harmonic transition-state theory on RPBE//rev-vdW-DF2 run on HCOOH* → CHOH* + O* on Ru(0001) precovered with 11.8 F/nm², surface cell area 1.02 nm² finished: log10 of the rate constant of the forward reaction in s⁻¹ at 200 °C = -11.9, log10 of the rate constant of the forward reaction in s⁻¹ at 300 °C = -7.8, log10 of the rate constant of the forward reaction in s⁻¹ at 400 °C = -4.9, log10 of the backward rate constant in site⁻¹ s⁻¹ at 300 °C and unit coverages = 8.8, log10 γ (reaction probability per gas-phase collision with the surface, no blocking by the layer, 300 °C) = -21.1
harmonic transition-state theory on r²SCAN+rVV10//rev-vdW-DF2 run on elementary step (CH3)2NNH2* → CH3N(CH2)NH2* + H* on Rh(111) precovered with 1.9 cyclopentadienyl groups per nm², surface cell area 1.57 nm² (remark: the same calculation in rev-vdW-DF2 missed its lab check on clean surfaces' barriers; the slab's lower magnetic state isn't used; may be too fast, as any rise to the separated fragments isn't counted) finished: log10 of the rate constant of the forward reaction in s⁻¹ at 200 °C = 6.5, log10 of the rate constant of the forward reaction in s⁻¹ at 300 °C = 7.6, log10 of the rate constant of the forward reaction in s⁻¹ at 400 °C = 8.4
harmonic transition-state theory on rev-vdW-DF2 run on reaction IrCp(CO)2* → Ir(CO)2* + (Cp)* on Ir(111) (remark: this method missed its lab check on barriers; an adsorbate's ring lies on the surface, and has nearly left its metal) finished: log10 of the rate constant of the forward reaction in s⁻¹ at 200 °C = 9.0, log10 of the rate constant of the forward reaction in s⁻¹ at 300 °C = 9.7, log10 of the rate constant of the forward reaction in s⁻¹ at 400 °C = 10.2
harmonic transition-state theory on optB88-vdW//rev-vdW-DF2 run on MoOCl4* → MoOCl3* + Cl* on Mo(110) precovered with 14.3 Al/nm², surface cell area 1.12 nm² (remark: the same calculation in rev-vdW-DF2 missed its lab check on clean surfaces' barriers; it may split as it lands; may be too fast, as any rise to the separated fragments isn't counted) finished: log10 of the rate constant of the forward reaction in s⁻¹ at 200 °C = 10.0, log10 of the rate constant of the forward reaction in s⁻¹ at 300 °C = 10.4, log10 of the rate constant of the forward reaction in s⁻¹ at 400 °C = 10.7